Computed values

crystal & space group & case & theory & remark & result \\
\hline
Fe$_{5}$B$_{2}$P & I4/mcm, #140 & B_Fe + Fe_B antisite pair, charge: 0 & r2SCAN & - & total energy change on exchanging the positions of two nearby atoms 3.44 eV \\
dicopper oxide (Cu$_{2}$O) & Pn$\bar{3}$m, #224 & nearest-neighbor Mg$_\text{Cu}$–Zn$_\text{Cu}$ pair & HSE06 & - & net magnetic moment of the defect with charge +2 0 μB \\
double perovskite strontium yttrium tantalate & - & F$_\text{O}$, on the 4e position, fractional coordinates 0.18, 0.02, 0.27 & r²SCAN with HSE06 band edges & further charges may be stable & N$_{unpaired}$ (q = +1) 0.00; N$_{unpaired}$ (q = 0) 1 \\
(01$\bar{1}$) CuAuF$_{5}$ surface & P$\bar{1}$, #2 & terminated by F over F and CuAuF, from the bulk band edges & HSE06 & - & ionization energy 9.4 eV \\
(01$\bar{1}$8) CdGaSbS surface & R3m, #160 & terminated by CdS over GaSb, from the bulk band edges & r²SCAN+rVV10 & - & EA 4.5 eV \\
BaCN2 & R-3c & (41-50) surface, ending in N over BaC (out of BaCN), half a plane of N, Ba, C, N (out of BaCN), BaC and N & r2SCAN & - & energy of occupied surface states above the valence band maximum 0.15 eV; average surface stress (f$_{xx}$ + f$_{yy}$)/2 (positive in tension) 0.3 N/m \\
(001) Y$_{2}$Co(SO$_{4}$)$_{2}$(TeO$_{3}$)$_{2}$ surface & P$\bar{1}$, #2 & terminated by Y over O, from the bulk band edges & r²SCAN+U & - & EA 3.3 eV \\
(011) Sc$_{3}$AsSe$_{2}$ surface & Immm, #71 & terminated by Sc over As & r2SCAN & - & electron work function 3.0 eV \\
(11$\bar{2}$1) hexagonal ditantalum nitride surface & P$\bar{3}$1m, #162 & terminated by a half layer of N over 3 Ta & r2SCAN & - & outward relaxation of surface N atoms relative to the slab center -0.18 Å \\
Ti4C3O & Cmmm & neutral C vacancy, site 4e at 0.25 0.25 0, C-rich & r2SCAN & - & formation energy without structural relaxation 1.70 eV; variation of the total magnetic moment 0.0 μB \\
(10$\bar{1}$0) MnCu$_{4}$In surface & P6$_{3}$mc, #186 & terminated by MnCuIn over 2 Cu & r2SCAN & - & outward relaxation of surface Mn atoms relative to the slab center -0.21 Å; outward relaxation of surface In atoms relative to the slab center 0.01 Å; outward relaxation of surface Cu atoms relative to the slab center -0.01 Å \\
alpha-quartz silicon dioxide & - & nearest-neighbor Mg$_\text{Si}$–Sn$_\text{Si}$ pair & r2SCAN & the host may rearrange around Mg_Si–Sn_Si(0) & metastable E(1+/0) - E$_{VBM}$ -0.76 eV \\